First-principles data

[r2SCAN+rVV10] GaO (P63/mmc, hexagonal): shear modulus = 51 GPa, Young's modulus = 129 GPa